First-principles data

SrRu2Rh2B4 (P-4); r2SCANh; computed energy band gap: 0.00 eV
Mg2Zn2RuMo5N10 (#194); HSE06; computed energy band gap: 0.00 eV
Sn2Sb (#141); r2SCAN+rVV10; computed energy band gap: 0.00 eV
KCaMoReO8 (P2/c); an optimally tuned hybrid with spin-orbit coupling; computed energy band gap: 5.44 eV
Cs4CoTiO6 (#12); r2SCAN+U; computed energy band gap: 1.88 eV
Mg2Ni9Ge8 (#162); r2SCAN; computed energy band gap: 0.00 eV
Zn2SbAs (#29); HSE06; computed energy band gap: 0.50 eV
HgCdTe2 (R3m); r2SCAN; computed energy band gap: 0.15 eV
MgCd7Te16 (#148); HSE06; computed energy band gap: 1.13 eV
SnGeTe2 (#11); HSE06; computed energy band gap: 0.40 eV
Li2BaTe2 (Pnma); evGW0; computed energy band gap: 3.38 eV
Cu2CdSiS4 (#31); HSE06; computed energy band gap: 2.33 eV; vs measured: band gap 2.45 eV (wurtz-stannite, 300 K, indirect)
Na2N2O3 (P-1); HSE06; computed energy band gap: 4.21 eV
LaThAs2 (#123); r2SCAN+rVV10; computed energy band gap: 0.00 eV
KTaO3 (Pm-3m); HSE06; computed energy band gap: 3.58 eV; vs measured: band gap 3.5 eV (perovskite)
Rb4SnO4 (#142); r2SCAN; computed energy band gap: 2.79 eV